formula & space group & system & functional & remark & result \\
\hline
monoclinic HZO (HfZrO4) & No. 7 & Ga_Hf-Mg_Hf, an ordered alloy & r²SCAN & the host may rearrange around Ga_Hf–Mg_Hf(+1); the host may rearrange around Mg_Hf(+1); a lower state of Mg_Hf(+1) may be missing & binding energy (positive if they attract) (Ga_Hf(0) + Mg_Hf(+1) → Ga_Hf–Mg_Hf(+1)) 0.83 eV \\
monoclinic HfO2 & P21/c & C on O's site next to Nb on Hf's site & r²SCAN & C_O–Nb_Hf(+5) may not be converged & binding energy (positive if they attract) (C_O(+4) + Nb_Hf(+1) → C_O–Nb_Hf(+5)) -0.69 eV \\
monoclinic zirconia & No. 14 & Nb_Zr-O_i & PBE0 & - & binding energy (positive if they attract) (Nb_Zr(+1) + O_i(+1) → Nb_Zr–O_i(+2)) -0.12 eV; binding energy (positive if they attract) (Nb_Zr(+1) + O_i(-2) → Nb_Zr–O_i(-1)) 0.52 eV; binding energy (positive if they attract) (Nb_Zr(0) + O_i(-2) → Nb_Zr–O_i(-2)) 0.10 eV \\
alpha-Al2O3 & R-3c & Ga on Al's site next to interstitial Cu & r²SCAN & - & binding energy (positive if they attract) (Ga_Al(0) + Cu_i(+3) → Ga_Al–Cu_i(+3)) 0.16 eV; binding energy (positive if they attract) (Ga_Al(0) + Cu_i(+2) → Ga_Al–Cu_i(+2)) 0.09 eV; binding energy (positive if they attract) (Ga_Al(0) + Cu_i(+1) → Ga_Al–Cu_i(+1)) 0.08 eV \\
α-gallium nitride & - & As_N-P_N & r²SCAN & - & binding energy (positive if they attract) (As_N(+1) + P_N(+1) → As_N–P_N(+2)) 0.93 eV; binding energy (positive if they attract) (As_N(+1) + P_N(0) → As_N–P_N(+1)) 0.50 eV; binding energy (positive if they attract) (As_N(0) + P_N(0) → As_N–P_N(0)) -0.02 eV \\
low quartz (silica) & - & Ga_Si-Cu_i & HSE06 & the host may rearrange around Ga_Si–Cu_i(-2); the host may rearrange around Cu_i(-1) & binding energy (positive if they attract) (Fermi level at the conduction band's bottom) -0.23 eV \\
2H-MoS2 & P63/mmc & N on S's site next to Ta on Mo's site & HSE06 & - & binding energy (positive if they attract) (Fermi level at the valence band's top) 0.35 eV; binding energy (positive if they attract) (Fermi level at mid-gap) -0.37 eV; binding energy (positive if they attract) (Fermi level at the conduction band's bottom) -0.47 eV; binding energy (positive if they attract) (between neutral defects) 0.35 eV \\
diamond cubic silicon & No. 227 & S_Si-Si_i & HSE06 & S_Si–Si_i(0) has rearranged away from the named sites & binding energy (positive if they attract) (Fermi level at the valence band's top) 1.45 eV; binding energy (positive if they attract) (Fermi level at mid-gap) 3.71 eV; binding energy (positive if they attract) (Fermi level at the conduction band's bottom) 4.16 eV; binding energy (positive if they attract) (between neutral defects) 4.21 eV \\
β-Ga2O3 & C2/m & Fe on Ga's site next to Si on Ga's site & HSE06 & - & binding energy (positive if they attract) (Fermi level at the host's own trapped hole's level) -0.22 eV; binding energy (positive if they attract) (Fermi level at mid-gap) 0.03 eV; binding energy (positive if they attract) (Fermi level at the conduction band's bottom) 0.46 eV; binding energy (positive if they attract) (between neutral defects) 0.85 eV \\
monoclinic IGZO (InGaZnO4) & No. 10 & Zn_Ga-Vac_Ga, an ordered alloy & PBE0 & the host may rearrange around Zn_Ga–v_Ga(-1); the host may rearrange around v_Ga(0); v_Ga can rearrange into a lower defect & binding energy (positive if they attract) (Zn_Ga(-1) + v_Ga(0) → Zn_Ga–v_Ga(-1)) 0.20 eV \\
zinc-blende indium phosphide & - & C_P-Cd_In & HSE06 & C_P–Cd_In(+2) can rearrange into a lower defect; the host may rearrange around C_P–Cd_In(+2); C_P–Cd_In can rearrange into a lower defect & binding energy (positive if they attract) (Fermi level at the valence band's top) 0.41 eV \\
cubic gallium arsenide & - & C_As-Li_i & HSE06 & - & binding energy (positive if they attract) (Fermi level at the valence band's top) 0.25 eV; binding energy (positive if they attract) (Fermi level at mid-gap) 0.25 eV; binding energy (positive if they attract) (Fermi level at the conduction band's bottom) 0.25 eV; binding energy (positive if they attract) (between neutral defects) 1.60 eV \\